We ran r²SCAN on C4 Ru1 Sc3 (Immm) and found that its imaginary part of the interband dielectric function at 3 eV is 14 and its imaginary part of the interband dielectric function at 5 eV is 8.0.

When Ba2 Ga3 Ir1 (P6_3/mmc) is calculated with r²SCAN, the imaginary part of the interband dielectric function at 0.5 eV is 42, the imaginary part of the interband dielectric function at 0.75 eV is 31, the imaginary part of the interband dielectric function at 1 eV is 26, the imaginary part of the interband dielectric function at 1.25 eV is 25, the imaginary part of the interband dielectric function at 1.5 eV is 19 and the imaginary part of the interband dielectric function at 2 eV is 14.

We ran r²SCAN on Ba3 Si5 (Cmcm) and found that its imaginary part of the interband dielectric function at 0.5 eV is 15, its imaginary part of the interband dielectric function at 0.75 eV is 18, its imaginary part of the interband dielectric function at 1 eV is 13, its imaginary part of the interband dielectric function at 1.25 eV is 12, its imaginary part of the interband dielectric function at 1.5 eV is 11 and its imaginary part of the interband dielectric function at 2 eV is 8.3.

When YZrSi (P4/nmm) is calculated with r²SCAN, the imaginary part of the interband dielectric function at 0.5 eV is 35, the imaginary part of the interband dielectric function at 0.75 eV is 32, the imaginary part of the interband dielectric function at 1 eV is 22, the imaginary part of the interband dielectric function at 1.25 eV is 18, the imaginary part of the interband dielectric function at 1.5 eV is 14 and the imaginary part of the interband dielectric function at 2 eV is 17.

We ran r²SCAN on Ba3 Pd3 Zn1 (Cmcm) and found that its imaginary part of the interband dielectric function at 0.5 eV is 66, its imaginary part of the interband dielectric function at 0.75 eV is 36, its imaginary part of the interband dielectric function at 1 eV is 25, its imaginary part of the interband dielectric function at 1.25 eV is 19, its imaginary part of the interband dielectric function at 1.5 eV is 16 and its imaginary part of the interband dielectric function at 2 eV is 11.

We ran r²SCAN on Zr2AlN MAX phase and found that its imaginary part of the interband dielectric function at 3 eV is 14 and its imaginary part of the interband dielectric function at 5 eV is 7.5.

When Ca3Al4Si2 (P-62m) is calculated with r²SCAN, the imaginary part of the interband dielectric function at 3 eV is 19 and the imaginary part of the interband dielectric function at 5 eV is 4.8.

When N1 Zr2 (R-3m) is calculated with r²SCAN, the imaginary part of the interband dielectric function at 0.5 eV is 50, the imaginary part of the interband dielectric function at 0.75 eV is 41, the imaginary part of the interband dielectric function at 1 eV is 28, the imaginary part of the interband dielectric function at 1.25 eV is 21, the imaginary part of the interband dielectric function at 1.5 eV is 21 and the imaginary part of the interband dielectric function at 2 eV is 17.

When Mg6 Pd5 Sn1 (Immm) is calculated with r²SCAN, the imaginary part of the interband dielectric function at 0.5 eV is 96, the imaginary part of the interband dielectric function at 0.75 eV is 48, the imaginary part of the interband dielectric function at 1 eV is 25, the imaginary part of the interband dielectric function at 1.25 eV is 17, the imaginary part of the interband dielectric function at 1.5 eV is 12 and the imaginary part of the interband dielectric function at 2 eV is 10.

When Au1 Sb2 (P-3m1) is calculated with r2SCAN+rVV10, the imaginary part of the interband dielectric function at 3 eV is 5.5 and the imaginary part of the interband dielectric function at 5 eV is 2.3.

We ran r²SCAN on MoRh2Ir (Cmcm) and found that its imaginary part of the interband dielectric function at 0.5 eV is 71, its imaginary part of the interband dielectric function at 0.75 eV is 65, its imaginary part of the interband dielectric function at 1 eV is 47, its imaginary part of the interband dielectric function at 1.25 eV is 44, its imaginary part of the interband dielectric function at 1.5 eV is 46 and its imaginary part of the interband dielectric function at 2 eV is 52.

When Cu3 Ir2 (R-3m) is calculated with r²SCAN, the imaginary part of the interband dielectric function at 3 eV is 13 and the imaginary part of the interband dielectric function at 5 eV is 6.4.